First-principles data

| Crystal | Symmetry | Functional | Result |
|---|---|---|---|
| CoZn3Te4 | P-42m | DFT-PBEsol | mass density 5.908 g/cm³; ⟨d_NN⟩ 2.556 Å; lattice constant a 6.008 Å; lattice parameter c 5.960 Å; average of the 4 shortest interatomic distances from the Co site 2.517 Å |
| orthorhombic ordered CGe0.5Si2.5 | No. 25 | DFT (r2SCAN) | mass density 3.237 g/cm³; ⟨d_NN⟩ 1.936 Å; lattice constant a 3.470 Å; b-axis lattice constant 7.040 Å; lattice parameter c 4.979 Å; average distance d_avg from C to the 4 nearest atoms 1.974 Å |